RbKNaSb (space group P$\bar{3}$m1) / DFT-HSE06 / a 5.674 Å / cell parameter along the c axis 11.40 Å / crystal density 2.813 g/cm^3 / mean nearest-neighbour distance 3.492 Å / shortest Na–X distance (X any atom) 3.276 Å
CrNiCo$_{4}$Al$_{2}$ (space group R$\bar{3}$m) / DFT-r2SCAN / DOS near E$_{F}$ (about ±0.2 eV) 0.601 states/eV per atom / spin polarization P close to the Fermi level 28.14 % / shear modulus (VRH average) 99.25 GPa / E$_{VRH}$ 256.1 GPa / elastic stiffness coefficient c$_{11}$ 382.9 GPa / elastic stiffness coefficient c$_{12}$ 136.8 GPa
BaBiN$_{3}$ (space group Pm$\bar{3}$m) / HSE12 (remark: without LO-TO splitting) / highest optical phonon frequency at Γ 570 cm-1
Na$_{2}$LiSbSe$_{4}$ (space group I$\bar{4}$), on the lattice of Na2LiPSe4 / DFT-HSE06 / effective mass of electrons 0.59 m0
CdSiN2 (space group I-42d) / DFT-HSE06 / V/N 11.8 Å3/atom
RhNiAgIr3 (space group Amm2) / MACE-MPA-0 (machine-learned potential) / lowest zone-center optical phonon frequency (negative if imaginary) -60.29 cm-1
LaMn$_{2}$GeSi (space group I4mm), +0.5% biaxial strain in the (001) plane / DFT-PBEsol / V/N 17.0 Å3/atom
TiCo2CuAlGa (space group Pmm2), Pmm2 order with 0% unlike pairs / revTPSS (remark: doubtful: it includes the strain energy of another functional's geometry) / energy relative to the Pmm2 ordering with 50% unlike pairs -1.990 meV atom⁻¹
Ni7AuAl4 (space group Pm) / DFT (LDA) / DOS near E$_{F}$ (about ±0.4 eV) 0.538 states/eV per atom
Y$_{5}$N (space group R$\bar{3}$m) / r²SCAN+SOC / DOS near E$_{F}$ (about ±0.2 eV) 1.004 states/eV per atom
BaMnSb (space group P4/nmm) / DFT-HSE06 (remark: not the ground state) / magnetic moment per atom 1.37 Bohr magnetons per atom
La$_{4}$Co$_{4}$AlGa (space group C2) / DFT-PBEsol / V/N 19.4 Å3/atom
KPH (space group P1), +3% uniaxial strain along [100], other dimensions held / DFT-PBEsol / effective mass of electrons 0.49 m0
CI$_{3}$F (space group Pnma), at 3 GPa / rVV10 (remark: doubtful) / hole effective mass (harmonic mean over directions) 0.833 m0
Ba$_{8}$Te$_{3}$SeH$_{8}$ (space group C2/m) / PET-OMat-S (machine-learned potential) / lowest zone-center optical phonon frequency (negative if imaginary) 42.26 cm-1
ZrMnO$_{4}$ (space group P2$_{1}$/c), at 3 GPa / DFT-PBEsol / hole effective mass (harmonic mean over directions) 2.345 m0 / largest local spin magnetic moment μ$_{spin}$ 2.602 μB